DFT results

Within BEEF-vdW, IrCo4Pt2 (R3m) (remark: doubtful: it includes the strain energy of another functional's geometry) is found to have a formation energy of 0.08 eV per atom.

Within TPSS, Mg2HfO4 (C2/m) is found to have a formation energy of -3.08 eV per atom.

monoclinic AgGe₂P₃ (Cc) was studied in optPBE-vdW, where its formation energy equals 0.02 eV per atom.

Within MACE-MPA-0+D3(BJ) (machine-learned potential), hexagonal Ga₂TeSe (P6̄m2) is found to have a formation energy of -0.44 eV per atom.